Q: What does rev-vdW-DF2 give for SiHCl3 adsorbed on Mo(321) (remark: this method missed its lab check on binding energies; some starts fell apart, so it may be short-lived)?
A: The harmonic Gibbs free energy of adsorption at 10 Pa and 200 °C is 0.31 eV, the harmonic Gibbs free energy of adsorption at 10 Pa and 300 °C is 0.54 eV and the harmonic Gibbs free energy of adsorption at 10 Pa and 400 °C is 0.78 eV.

Q: What does rev-vdW-DF2 give for adsorbed CH₃CHO on Rh(111) (remark: this method missed its lab check on binding energies; some starts fell apart, so it may be short-lived)?
A: The harmonic Gibbs free energy of adsorption at 10 Pa and 200 °C is 0.36 eV, the harmonic Gibbs free energy of adsorption at 10 Pa and 300 °C is 0.63 eV and the harmonic Gibbs free energy of adsorption at 10 Pa and 400 °C is 0.90 eV.